Simulation summary

Q: What does r²SCAN+rVV10 give for a surface Ga atom (bonded to 4 O, and to O of the adsorbate; 1.9 Å below the adsorbate-free surface's top heavy atom) beside the adsorbed product of the step OH* + EtOH → OEt* + H2O on hydroxyl-covered β-Ga2O3(010) slab with 5.8 terminal and 5.8 bridging OH per nm² of surface (surface concentration Γ = 0.73 nm⁻²) (remark: the product may have lower forms)?
A: The shortest bond length Ga-O is 1.87 Å, the longest bond length Ga-O is 2.07 Å and the bond length Ga-O (to the adsorbate) is 1.86 Å.

Task: estimate the r²SCAN+rVV10 result for a surface Ga atom (bonded to 3 O, and to N of the adsorbate; 1.1 Å below the adsorbate-free surface's top heavy atom) beside intact adsorbed SiH2(NEt2)2 on amorphous InGaZnO4 with 6.9 OH per nm² (coverage 0.43 per nm²) (remark: one small patch, and a learned potential made the glass; the surface is metastable, as it has a lower form; at best metastable, as a reacted form is lower; a bond of the surface opens).
Answer: shortest bond length Ga-O 1.83 Å, longest bond length Ga-O 1.89 Å and bond length Ga-N (to the adsorbate) 1.99 Å